Calculated properties

* WAlO₄ in Cmmm, no. 65: HSE06 hybrid DFT lowest optical phonon frequency at Γ (imaginary shown as negative) 168.2 1/cm
* MgLi₂SnTe₄ in I4̄, no. 82, at 3 GPa: r2SCAN meta-GGA (remark: without LO-TO splitting) top zone-centre optical mode 380 1/cm
* Zr₃Ir₂In₃ in P6̄2m, no. 189: DFT (PBEsol) density of states within about 0.2 eV of the Fermi energy 0.358 states/eV per atom, arithmetic mean of the Voigt and Reuss shear moduli 61.57 GPa, modulus of elasticity (Hill average) 160.9 GPa, elastic tensor component C11 225.2 GPa, elastic tensor component C12 105.5 GPa, elastic tensor component C13 107.9 GPa
* Rb₂SO₂F₄ in I4/mmm, no. 139: SevenNet-0 (machine-learned potential) average volume per atom 18 Å^3/atom